Within a mean-field microkinetic model on RPBE//rev-vdW-DF2 (worse than guessing on published processes), thermal ALD of NiSi2 on Si-terminated NiSi2(111) from Ni(CH2CHCH2)2, then SiH2I2 (doses: 10 Pa for 2 s then 100 Pa for 10 s, with 5 s purges) (remark: this model missed its lab check; growth from the precursor alone may be false; the model has no sink for the precursor's carbon, so any that stays limits growth; saturation is unsure, as dense layers rebuild the surface; no growth of NiSi2, with solid SiC favoured; that may be false, as this functional puts deposition too far uphill) is found to have a net areal density of Ni atoms added per cycle at 100 °C of 0.00 atoms/nm² and a net areal density of Si atoms added per cycle at 100 °C of 0.00 atoms/nm².
thermal ALD of Ni2Si on Ni-terminated δ-Ni2Si(100) (axes b < a < c) from Ni(iPr-amd)2, then SiH2I2 (doses: 10 Pa for 2 s then 100 Pa for 10 s, with 5 s purges, iPr-amd: N,N'-diisopropylacetamidinate) was studied in a mean-field microkinetic model on r2SCAN+rVV10//rev-vdW-DF2 (worse than guessing on published processes) (remark: this model missed its lab check; growth from the precursor alone may be false; the model has no sink for the precursor's carbon, so any that stays limits growth; some by-products' volatility is assumed; saturation is unsure, as dense layers rebuild the surface; no growth of Ni2Si, with solid SiC favoured; that may be false, as this functional puts deposition too far uphill), where its net areal density of Ni atoms added per cycle at 100 °C equals 0.0062 atoms/nm² and its net areal density of Si atoms added per cycle at 100 °C equals 0.012 atoms/nm².
thermal atomic layer deposition of NiSi from NiCl2 followed by SiH3N(CH3)2 on the mixed Ni/Si-terminated NiSi(111) surface (doses: 10 Pa for 2 s then 100 Pa for 10 s, with 5 s purges) was studied in a mean-field microkinetic model on optB88-vdW//rev-vdW-DF2 (worse than guessing on published processes) (remark: this model missed its lab check; growth from the precursor alone may be false; some by-products' volatility is assumed; saturation is unsure, as dense layers rebuild the surface; self-limited growth, off the film's composition, with solid C favoured; the amount may depend on the film's assumed reach), where its net areal density of Ni atoms added per cycle at 200 °C equals 10 atoms/nm², its net areal density of Si atoms added per cycle at 200 °C equals 19 atoms/nm², its net areal density of Ni atoms added per cycle at 300 °C equals 30 atoms/nm² and its net areal density of Si atoms added per cycle at 300 °C equals 60 atoms/nm².